{"formula": "NaWN2", "sg": "P63/mmc, #194", "xc": "DFT-r2SCAN", "volume [Å³/atom]": 11.0}
{"formula": "Ni2GaO2(BO3) ludwigite", "xc": "DFT-HSE06", "formation energy [eV/atom]": -1.95}
{"formula": "CsLi2AlAs2", "sg": "Ibam, #72", "case": "(0 1 0) face", "xc": "band alignment in G0W0 (on r²SCAN's bands)", "ionization energy (G0W0) [eV]": 2.03, "depth of the G0W0 conduction band minimum below the vacuum level at the most stable surface [eV]": -0.52}
{"formula": "In2SnSe", "sg": "I-42d", "xc": "r²SCAN+rVV10", "D_calc [g/cc]": 5.45, "decomposition energy (negative if stable) [meV atom⁻¹]": 54, "atomization energy per atom [eV/atom]": 3.15}
{"formula": "Ba4Al6O12Te", "sg": "I-43m, #217", "case": "point defect N_O", "xc": "r²SCAN, against HSE06's band edges", "dopant acceptor ionization energy E_A − E_V [eV]": 1.18, "trap depth of the deepest defect level, relative to the nearest band edge [eV]": 1.18}
{"formula": "La11AgNb4O28", "sg": "P1, #1", "xc": "DFT-r2SCAN", "volume [Å³/atom]": 14.9}
{"formula": "Sr2AlVO6", "sg": "Fm-3m", "xc": "DFT-r2SCAN", "formation energy [eV/atom]": -3.12}
{"formula": "Sc3HfN3", "sg": "Pm-3m, #221", "xc": "DFT-r2SCAN", "D_calc [g/cc]": 6.45, "decomposition energy (negative if stable) [meV atom⁻¹]": 108, "atomization energy per atom [eV/atom]": 6.46, "density of states at the Fermi level [per eV per atom]": 0.40}
{"formula": "Ba2CaMoO6", "sg": "I4/m, #87", "xc": "DFT-HSE06", "calculated VBM–CBM gap [eV]": 3.55}
{"formula": "Ba2Ca2MgSi2N6", "sg": "C2/c, #15", "xc": "DFT-r2SCAN", "formation energy [eV/atom]": -1.22}
{"formula": "Ta3Pd2S6", "sg": "P63/mmc, #194", "xc": "DFT-r2SCAN", "modulus of rigidity (G) [GPa]": 29, "Young's modulus E [GPa]": 80}
{"formula": "Y4MgS7", "sg": "C2/m, #12", "xc": "the study of doping limits (r²SCAN, against HSE06's band edges)", "Fermi-level limit for hole doping, measured upward from the top of the valence band [eV]": 1.23, "depth of the n-type pinning level below the bottom of the conduction band [eV]": -0.74}